First-principles data

With r²SCAN with half a core hole, we obtain for an O atom (neighbours Zn at 2.06 Å (which has 5 O), In at 2.10 Å (5 O), In at 2.14 Å (6 O), In at 2.30 Å (7 O)) in amorphous InGaZnO4 (cooled at 270 K/ps) (defect-free, quenched sample 4, 1 eV broadening, energy scale calibrated to ZnO's measured peak) (remark: such values missed their lab check; a learned potential made the glass) an O K-edge onset energy (σ = 0.25 Mb) of 531.39 eV, a centroid energy of the O K-edge absorption spectrum between 528 and 548 eV of 538.58 eV, an O K-edge XANES peak energy (peak 1 of 3) of 533.4 eV, an O K-edge XAS peak position (peak 2 of 3) of 536.0 eV and an oxygen K-edge NEXAFS peak position (3rd peak out of 3) of 539.6 eV.